Simulation summary

When tetragonal MnFe₂O₄ (manganese ferrite) [I4̄2d, No. 122] is calculated with r²SCAN+U, the magnetization allowing for noncollinear spins is 0.25 T and the m_net per magnetic atom (spins free to rotate) is 0.64 μB. We ran vdW-DF-cx on As2TeSe [P21/m] and found that its average volume per atom is 25 Å³ per atom. When RbLaTi2O6 [Pmm2] is calculated with r²SCAN, the formation energy with respect to competing phases is 5 meV atom⁻¹. When monoclinic BrCl₅La₄ [Cm, No. 8] is calculated with HSEsol, the calculated E_g is 0.8 eV. We ran r²SCAN+rVV10 on 4H-cadmium iodide and found that its magnetic moment is 0.0 Bohr magnetons per atom. We ran HSE06 on monoclinic AgHfRbTe₃ [P2₁/m, No. 11] and found that its calculated direct gap E_g^dir is 0.78 eV. We ran r²SCAN on orthorhombic Ba₂FeLaS₅ [Fmmm, No. 69] and found that its calculated E_g is 1.2 eV. We ran r²SCAN+rVV10 on CsBr3 [I4/mcm] and found that its density is 3.97 g/cc, its formation energy with respect to competing phases is 25 meV atom⁻¹ and its cohesive energy E_c is 2.38 eV atom⁻¹. We ran GGA-PBE on Tm2Pt2Sn [P4/mbm] and found that its density is 13.07 g/cc, its formation energy with respect to competing phases is 25 meV atom⁻¹ and its total density of states (TDOS) at E_F is 0.47 per eV per atom. We ran a learned potential, on a structure that the potential relaxed and DFT didn't on orthorhombic La₅Tl₃ [Cmmm, No. 65] and found that its MLIP-relaxed volume (no DFT relaxation) is 31.24 Å³ per atom, its MLFF formation energy E_form of the MLFF-optimised structure without DFT re-optimisation is -0.384 eV atom⁻¹ and its MLP-predicted formation energy with respect to competing phases for a structure relaxed by the MLP only, without DFT is 81 meV atom⁻¹. When AlP [I-43d] is calculated with HSE06, the calculated E_g is 1.8 eV. Measurements on AlP (zincblende, F-43m) find a band gap of 2.45 eV (298 K, indirect). When AgO [P63/mmc] is calculated with GGA-PBE, the magnetic moment is 0.0 Bohr magnetons per atom. We ran GGA-PBEsol on rhombohedral AlC₂KO₆ [R3̄, No. 148] and found that its average linear CTE at room temperature from full quasi-harmonic PBEsol calculations is 13.7 10⁻⁶/K and its PBEsol percentage of the other modes' thermal expansion cancelled at room temperature by phonons that stiffen on expansion is 1 %. When orthorhombic F₇Rh [Imm2, No. 44] is calculated with HSE06, the calculated direct gap E_g^dir is 1.65 eV. We ran HSE06 on monoclinic Ba₂MnO₃ [C2/c, No. 15] and found that its calculated direct gap E_g^dir is 3.28 eV. When NpOsZn [R3m] is calculated with GGA-PBE, the formation energy from the elements is 0.0 eV atom⁻¹. When trigonal Cl₃CrRb [P3₁21, No. 152] is calculated with r²SCAN+U, the density is 3.20 g/cc and the formation energy with respect to competing phases is 9 meV atom⁻¹. We ran a test of r²SCAN's magnetic order (no splitting calculated) on monoclinic O₅PRu [C2/c, No. 15] and found that its average altermagnetic spin splitting (HSE06) is 0.000 eV. When monoclinic PPbS₃ [P2₁/c, No. 14] is calculated with GGA-PBE, the density is 4.52 g/cc, the formation energy with respect to competing phases is -30 meV atom⁻¹ and the cohesive energy E_c is 3.56 eV atom⁻¹. As measured, PPbS3 (P21/c) has a density of 4.814 g/cm³ (monoclinic, X-ray density). When tetragonal As₂MnO₂Sr₂Zn₂ [I4/mmm, No. 139] is calculated with r²SCAN, the maximum atomic magnetic moment μ_max is 3.92 μB, the saturation magnetization is 0.00 T, the absolute spin polarisation at the Fermi level is 0.0 % and the FM stabilisation energy against the most favourable competing order is -5 meV per magnetic atom. We ran r²SCAN on orthorhombic B₂FeHfNi₂ [Cmmm, No. 65] and found that its average volume per atom is 10 Å³ per atom. We ran GGA-PBE on tetragonal Ag₂Cs₂S₄Ti [P4₂/mcm, No. 132] and found that its density is 4.20 g/cc, its formation energy with respect to competing phases is -46 meV atom⁻¹ and its cohesive energy E_c is 3.70 eV atom⁻¹. We ran r²SCAN on LaNi2In2 [I4/mmm] and found that its magnetic moment is 0.0 Bohr magnetons per atom. We ran r²SCAN+U on Li2CoTeO6 [P1] and found that its average volume per atom is 10 Å³ per atom.